First-principles data

AlGa3B2N6 (Cm, monoclinic), at 4 GPa by GGA-PBEsol -> hole effective mass (harmonic mean over directions) 0.685 mₑ